First-principles data

rev-vdW-DF2 gives a PtSSe (Se-Pt-S from the bottom) on HfS2 bilayer in AbC AbC stacking (stacking written from the bottom layer up, anion sites capitalized, lattice mismatch fully accommodated by strain) (remark: not checked against measurements; sensitive to the choice of valence shells) a van der Waals gap (distance between facing atomic planes) of 2.960 angstrom.

r2SCAN+rVV10 gives a bilayer of α-In2Se3-type Al2Te3 (fourfold side down) in AbBcA CaAbC stacking (site order: bottom to top, uppercase = anion) (remark: rough, as the gap is nearly or fully closed) a van der Waals gap (distance between facing atomic planes) of 3.590 angstrom, an interlayer shear frequency ω_S in the rigid-layer model of 10.7 cm-1 and a layer-breathing mode (LBM) frequency for rigid layers of 20.5 cm-1.

optB86b-vdW predicts that an antiparallel bilayer of CdCl2 on ZrSe2 in AbC AcB stacking (sites lettered from the bottom, anions in capitals, strained to a common lattice) (remark: not checked against measurements; sensitive to the choice of valence shells) has a van der Waals gap (distance between facing atomic planes) of 3.039 angstrom.

r2SCAN+rVV10 gives an R-type WGe2N4 bilayer with AbBcBbA BcCaCcB stacking (site order: bottom to top, uppercase = anion) a van der Waals gap (distance between facing atomic planes) of 2.846 angstrom, an interlayer shear frequency ω_S in the rigid-layer model of 15.9 cm-1 and a layer-breathing mode (LBM) frequency for rigid layers of 26.2 cm-1.

optB86b-vdW gives a van der Waals stack of two oppositely oriented CdCl2 monolayers in the AbC AcB arrangement (site order: bottom to top, uppercase = anion) (remark: not checked against measurements) a van der Waals gap (distance between facing atomic planes) of 2.957 angstrom, a Δφ (electrostatic potential in vacuum, above minus below) of -6.7 mV, an interlayer shear frequency ω_S in the rigid-layer model of 16.6 cm-1, a layer-breathing mode (LBM) frequency for rigid layers of 32.0 cm-1 and a ΔV (electrostatic potential averaged over atomic sites, top layer − bottom layer) of -6.8 mV.

optB86b-vdW gives a bilayer of GaSe-type Ga2SSe (S-Ga-Ga-Se from the bottom) on ZrS2 in AbC AbbA stacking (sites lettered from the bottom, anions in capitals, strained to a common lattice) (remark: not checked against measurements; sensitive to the choice of valence shells) a van der Waals gap (distance between facing atomic planes) of 2.971 angstrom.

rev-vdW-DF2 predicts that an antiparallel bilayer of CdI2-type ZnBr2 on GaSe in AbbA BaC stacking (sites lettered from the bottom, anions in capitals, strained to a common lattice) (remark: not checked against measurements; sensitive to the choice of valence shells) has a van der Waals gap (distance between facing atomic planes) of 3.268 angstrom.

optB86b-vdW predicts that two GaSe-type InS layers stacked antiparallel in the AbbA BaaB sequence (site order: bottom to top, uppercase = anion) (remark: not checked against measurements) has a van der Waals gap (distance between facing atomic planes) of 2.979 angstrom, an interlayer shear frequency ω_S in the rigid-layer model of 14.4 cm-1 and a layer-breathing mode (LBM) frequency for rigid layers of 27.9 cm-1.

optB86b-vdW gives the PtSSe-on-GaS heterobilayer in the AbbA BcA stacking, PtSSe planes Se-Pt-S bottom to top (stacking written from the bottom layer up, anion sites capitalized, lattice mismatch fully accommodated by strain) (remark: not checked against measurements; sensitive to the choice of valence shells) a van der Waals gap (distance between facing atomic planes) of 3.126 angstrom.